Task: estimate the RPBE result for a lone Ag adatom on 1.5% biaxially compressed Rh(111) (remark: not checked against measurements).
Answer: hopping diffusion barrier in the easiest direction 0.063 eV